GeSiO4(010) surface (Pc, #7), film thickness 21.2 Å
functional: GGA-PBEsol
CBM depth below vacuum: 5.06 eV

zincblende cadmium telluride(110) surface (F-43m, #216), film thickness 9.2 Å
functional: HSE06@PBE
CBM depth below vacuum: 3.53 eV
lab value: CdTe (zinc blende, F-43m): electron affinity = 4.28 eV (300 K)

SnPt2S2TeSe3, two-dimensional structure
functional: LAK
remark: doubtful
CBM depth below vacuum: 4.10 eV

HgZnTe2 (R3m), (11-20) surface, 6.7 Å film
functional: GGA-PBEsol
CBM depth below vacuum: 3.96 eV

ZnTiO2Cl2, two-dimensional structure
functional: SCAN
remark: doubtful
CBM depth below vacuum: 5.33 eV

Ga2TeSe (Cm, #8), two-dimensional structure, 1 layer thick
functional: PBE+D3(BJ)
remark: doubtful
CBM depth below vacuum: 3.96 eV

hafnium silicate(110) surface (F-43m, #216), film thickness 5.8 Å
functional: GGA-PBE
CBM depth below vacuum: 3.12 eV

MgZnTe2(11-20) surface (P3m1, #156), film thickness 4.4 Å
functional: r²SCAN
CBM depth below vacuum: 2.73 eV

BaCd2P2(11-20) surface (P-3m1, #164), film thickness 6.7 Å
functional: GGA-PBEsol
CBM depth below vacuum: 3.36 eV

indium nitride(110) surface (F-43m, #216), film thickness 5.3 Å
functional: GGA-PBEsol
CBM depth below vacuum: 4.62 eV
lab value: InN (P63mc): electron affinity = 5.8 eV (approximate value)

ZrGeO4 (I41/a), (001) surface, 5.3 Å film
functional: GGA-PBE
CBM depth below vacuum: 3.69 eV

Sr3GaN3(0001) surface (P63/m, #176), film thickness 13.4 Å
functional: GGA-PBEsol
CBM depth below vacuum: 2.85 eV

Mg3SSe2(11-20) surface (P3m1, #156), film thickness 6.2 Å
functional: HSE06@PBE
CBM depth below vacuum: 3.01 eV

Sr2MgB2O6(100) surface (C2/m, #12), film thickness 4.0 Å
functional: r2SCAN+rVV10
CBM depth below vacuum: 1.20 eV

ZnSnSb2 (I-42d), (110) surface, 8.9 Å film
functional: HSEsol
CBM depth below vacuum: 4.40 eV

Al5P3Sb2(100) surface (I-4m2, #119), film thickness 8.1 Å
functional: GGA-PBE
CBM depth below vacuum: 4.41 eV

Li2CuO2 (Immm), (010) surface, 5.6 Å film
functional: GGA-PBE
CBM depth below vacuum: 3.48 eV

B4N3P(010) surface (Cm, #8), film thickness 6.8 Å
functional: LAK
CBM depth below vacuum: 4.08 eV

Ti2CO2 (I-4m2, #119), two-dimensional structure, 3-layer slab
functional: optB88-vdW
CBM depth below vacuum: 5.98 eV

2H-tin disulfide, two-dimensional structure, 2-layer slab
functional: r2SCAN+rVV10
CBM depth below vacuum: 5.21 eV
lab value: SnS2 (P-3m1): electron affinity = 4.24 eV

germanium dioxide(001) surface (P43212, #96), film thickness 7.3 Å
functional: GGA-PBE
CBM depth below vacuum: 6.10 eV

α-PbO (P4/nmm), sheet, 1 layer
functional: r2SCAN+rVV10
CBM depth below vacuum: 1.78 eV

SnPtS4 (Imma), (110) surface, 10.2 Å film
functional: GGA-PBEsol
CBM depth below vacuum: 5.25 eV

anti-CdCl2-type cesium oxide(11-20) surface, film thickness 4.1 Å
functional: HSE06@PBE
CBM depth below vacuum: 1.14 eV
lab value: Cs2O (R-3m): electron affinity = 0.6 eV (n-type)

wurtzite MgO (P63mc), (10-10) surface, 11.4 Å film
functional: GGA-PBE
CBM depth below vacuum: 2.53 eV
lab value: MgO (Fm-3m): electron affinity = 1.2 eV

silicon(001) surface (C2/m, #12), film thickness: 7.9 Å, termination: H
functional: revPBE
CBM depth below vacuum: 3.86 eV

In2NP(11-20) surface (P3m1, #156), film thickness 7.8 Å
functional: r²SCAN
CBM depth below vacuum: 4.55 eV

GaAl4PAs4(11-20) surface (R3m, #160), film thickness 4.0 Å
functional: PBEsol0
CBM depth below vacuum: 3.23 eV

In3Al2As5(100) surface (Imm2, #44), film thickness 4.2 Å
functional: HSE06@PBE
CBM depth below vacuum: 3.48 eV

Mg2Cd3Te5(11-20) surface (R3m, #160), film thickness 9.2 Å
functional: GGA-PBEsol
CBM depth below vacuum: 3.73 eV

InGaSeTe, two-dimensional structure
functional: GGA-PBE
remark: doubtful
CBM depth below vacuum: 4.21 eV

Pt4SeS7, neutral point defect Vac_S (site 3 of 3) in a sheet, periodic cell with 36 atoms
functional: HSE06
remark: doubtful
CBM depth below vacuum: 5.02 eV